{"compound": "epsilon-MoO₃", "system": "In-on-Mo substitution (InMo), on 1 of 8 sublattice sites", "method": "SOGGA11", "remark": "doubtful: it includes the strain energy of another functional's geometry", "substitution energy E_sub [eV]": 8.5}
{"compound": "AuIn₂", "space_group": "Fm3̄m", "system": "W-on-Au substitution (WAu), on 1 of 8 sublattice sites", "method": "r²SCAN+SOC", "substitution energy E_sub [eV]": 3.4}
{"compound": "Y2CuTe", "space_group": "P21/m", "system": "Li substituting for Cu, 1 in 8", "method": "PBEsol", "substitution energy E_sub [eV]": 0.8}
{"compound": "L12 Au₃Cu", "system": "Rh-on-Au substitution (RhAu), on 1 of 24 sublattice sites", "method": "r²SCAN", "remark": "doubtful", "substitution energy E_sub [eV]": 0.1}
{"compound": "TlSe-type InGaTe2", "space_group": "I4/mcm", "system": "Cd substituting for Ga, 1 in 8", "method": "PET-OMat-S (machine-learned potential)", "substitution energy E_sub [eV]": 0.3}
{"compound": "Ca₂PdZn₄Si₃", "space_group": "P4̄m2", "system": "Cd-on-Ca substitution (CdCa), on 1 of 8 sublattice sites", "method": "HSE06", "substitution energy E_sub [eV]": 2.3}
{"compound": "Sr₃Sc₂Cu₂O₅Se₂", "space_group": "I4/mmm", "system": "Bi-on-Se substitution (BiSe), on 1 of 4 sublattice sites", "method": "optB88-vdW", "remark": "doubtful: it includes the strain energy of another functional's geometry", "substitution energy E_sub [eV]": 2.5}
{"compound": "ZnIr2Se4", "space_group": "I41/amd", "system": "P substituting for Se, 1 in 16", "method": "OFR2", "substitution energy E_sub [eV]": 0.4}